1. monoclinic zirconium oxide in P21/c, chlorine dopant on an oxygen site (Cl_O), 3-fold Zr-coordinated O site, mean distance 2.09 Å, total magnetic moment 1 μB for q = 0 and 0 μB for q = -1: r2SCAN meta-GGA (remark: one charge would lose its carrier to a band; this method missed its lab check) ε(0/−) − E_v 4.21 eV, E_c − ε(0/−) -0.06 eV
2. monoclinic hafnium dioxide in P21/c, indium–hydrogen complex (In_Hf–H_i), lowest-energy configuration for each charge state: r2SCAN meta-GGA (remark: the pair may not be bound; not checked against measurements) ε(0/2−) − E_v 3.55 eV, pressure coefficient of the (0/-2) charge transition level with respect to the valence band edge 17 meV/GPa, pressure coefficient of the depth of the (0/-2) charge transition level below the conduction band edge -12 meV/GPa
3. tetragonal germanium oxide, cobalt dopant on a germanium site (Co_Ge), total magnetization (μB): 1 for q = 0, 0 for q = -1: HISS (remark: this method missed its lab check) ε(0/−) − E_v 1.35 eV, E_c − ε(0/−) 3.69 eV
4. Ni interstitial in a-Zr2Al2O7, lowest-energy site per supercell, averaged over supercells: HSE06 on r2SCAN geometries (remark: not checked against measurements; a learned potential made the glass) ε(3+/2+) − E_v 0.77 eV, ε(2+/+) − E_v 3.28 eV
5. adsorbed Ti atom on free-standing monolayer 2H-WS2 under 2% biaxial compressive strain: r2SCAN+rVV10 (remark: the same atoms are lower as another defect; such values missed their lab check) ε(+/0) − E_v 1.24 eV, E_c − ε(+/0) 0.86 eV, vacuum-referenced (+1/0) charge transition level -4.62 eV, ε(0/−) − E_v 2.23 eV, E_c − ε(0/−) -0.13 eV, vacuum-referenced (0/-1) charge transition level -3.63 eV
6. ordered GeSe0.25S0.75 in P-1, indium dopant on a germanium site (In_Ge), ordered alloy, Wyckoff position 2i, coordinated by 3 S at an average distance of 2.44 Å: HSE06 hybrid DFT (remark: a charge may not be stable; not checked against measurements) ε(+/0) − E_v 0.48 eV, E_c − ε(+/0) 1.15 eV, ε(0/−) − E_v 0.63 eV, E_c − ε(0/−) 1.01 eV
7. ordered Ga0.75Al0.25P in P-43m, zinc dopant on an aluminum site (Zn_Al), ordered phase of the alloy: r2SCAN with HSE06 band edges + a hydrogenic model with r2SCAN's band mass (remark: this method missed its lab check) ε(0/−) − E_v 0.08 eV, E_c − ε(0/−) 2.21 eV
8. theta-aluminium oxide in C2/m, magnesium–silicon complex (Mg_Al–Si_Al), lowest-energy configuration for each charge state: HSEsol (remark: not checked against measurements) ε(+/0) − E_v 0.10 eV, pressure coefficient of the (+1/0) charge transition level with respect to the valence band edge -6 meV/GPa, pressure coefficient of the depth of the (+1/0) charge transition level below the conduction band edge 51 meV/GPa
9. ordered ZnSe0.25S0.75 in P-43m, hydrogen dopant on a selenium site (H_Se), ordered phase of the alloy: G₀W₀@r2SCAN + r2SCAN relaxation energies (remark: the host's gap may be too narrow; not converged with the cell's size; not checked against measurements) ε(+/−) − E_v 2.57 eV
10. zinc telluride, bismuth dopant on a tellurium site (Bi_Te): G₀W₀@r2SCAN + r2SCAN+rVV10 relaxation energies (remark: spin-orbit coupling matters here, and is left out; not converged with the cell's size; not checked against measurements) ε(0/−) − E_v 0.66 eV
11. cubic Sc2O3 in Ia-3, interstitial Pd: G₀W₀@r2SCAN + r2SCAN relaxation energies (remark: a lower state may be missing; less sure for a partly filled d or f shell; an unsure finite-size correction; the host's gap may be too narrow; not converged with the cell's size; not checked against measurements) ε(4+/3+) − E_v 1.05 eV
12. zircon (ZrSiO4), phosphorus–phosphorus complex (P_Si–P_Si), lowest-energy configuration for each charge state: r2SCAN meta-GGA (remark: the pair may not be bound; not checked against measurements) ε(2+/0) − E_v 4.54 eV, pressure coefficient of the (+2/0) charge transition level with respect to the valence band edge 18 meV/GPa, pressure coefficient of the depth of the (+2/0) charge transition level below the conduction band edge 9 meV/GPa
13. Aurivillius-phase SBT in Cmc21, silver interstitial (Ag_i): HSE06 hybrid DFT (remark: a lower state may be missing; less sure for a partly filled d or f shell; the host's gap is unsure; this method missed its lab check) ε(3+/+) − E_v 1.02 eV, E_c − ε(3+/+) 2.74 eV
14. 4H-carborundum in P63mc, sulfur–nitrogen complex (S_C–N_i), lowest-energy configuration for each charge state: HSE06 hybrid DFT (remark: not checked against measurements) ε(+/−) − E_v 2.88 eV, pressure coefficient of the (+1/-1) charge transition level with respect to the valence band edge 5 meV/GPa, pressure coefficient of the depth of the (+1/-1) charge transition level below the conduction band edge -3 meV/GPa
15. monoclinic arsenic(III) selenide, scandium dopant on an arsenic site (Sc_As), 4e position, CN = 3 (Se), average neighbour distance 2.42 Å: r2SCAN+rVV10 with HSE06 band edges (remark: less sure for a partly filled d or f shell; a charge may not be stable) ε(2+/0) − E_v 0.18 eV, E_c − ε(2+/0) 1.81 eV
16. a-SiOₓ with x = 1.5 and one extra Ni atom, lowest-energy site per supercell, averaged over supercells: DD-PBE0 on r2SCAN geometries (remark: not checked against measurements; the glass is a bond-switching model; this method may prefer other sites) ε(2+/+) − E_v 0.98 eV, ε(+/0) − E_v 2.55 eV
17. indium(III) phosphide, nitrogen–vacancy complex (N_P–V_P), lowest-energy configuration for each charge state: HSE06 hybrid DFT ε(+/−) − E_v 1.00 eV, pressure coefficient of the (+1/-1) charge transition level with respect to the valence band edge -50 meV/GPa, pressure coefficient of the depth of the (+1/-1) charge transition level below the conduction band edge 139 meV/GPa
18. normal spinel magnesium aluminum oxide, sulfur dopant on an oxygen site (S_O): HSE06 hybrid DFT (remark: the host's gap may be too narrow) ε(4+/2+) − E_v 1.21 eV, E_c − ε(4+/2+) 5.97 eV, ε(2+/0) − E_v 1.55 eV, E_c − ε(2+/0) 5.63 eV
19. a-InGaZnO (In:Ga:Zn = 2:2:1) with one O atom replaced by N, O site, originally CN = 3 with r(O–Ga) = 1.86, 1.92 Å and r(O–In) = 2.17 Å: HSE06 hybrid DFT (remark: a learned potential made the glass; not checked against measurements, and a related check on crystals missed; one site in one model) ε(+/−) − E_v 1.55 eV
20. ordered In0.25Al0.75P in P-43m, carbon dopant on a phosphorus site (C_P), ordered phase of the alloy: DD-RSH-CAM + a hydrogenic model with r2SCAN's band mass (remark: this method missed its lab check) ε(0/−) − E_v 0.14 eV, E_c − ε(0/−) 2.41 eV
21. rhombohedral LaAlO3 in R-3c, N on O's site, net spin 1 μB at charge +4 and 0 μB at charge +3: r2SCAN meta-GGA (remark: it has rearranged away from the named sites; one charge would lose its carrier to a band; this method missed its lab check) ε(4+/3+) − E_v -0.25 eV, E_c − ε(4+/3+) 4.64 eV
22. ordered Ga0.875Al0.125As in F-43m, silicon interstitial (Si_i), ordered phase of the alloy: DD-RSH-CAM (remark: a charge may not be stable; a lower state may be missing; the guest may have taken a host atom's site; spin-orbit coupling matters here, and is left out; this method missed its lab check) ε(4+/2+) − E_v 0.03 eV, E_c − ε(4+/2+) 1.68 eV
23. beta-Ga2O3 in C2/m, Be on Ga's site next to C on O's site, in its lowest form at each charge: DD-r2SCAN (remark: its two charges lie on unlike sites or axes; not checked against measurements) ε(3+/+) − E_v 3.59 eV, pressure coefficient of the (+3/+1) charge transition level with respect to the valence band edge -4 meV/GPa, pressure coefficient of the depth of the (+3/+1) charge transition level below the conduction band edge 49 meV/GPa
24. an extra Ag atom in amorphous silicon oxycarbide with 9% C and no H, mean over cells' lowest sites: PBEsol on r2SCAN geometries (remark: not checked against measurements; the glass is a bond-switching model) ε(+/−) − E_v 2.83 eV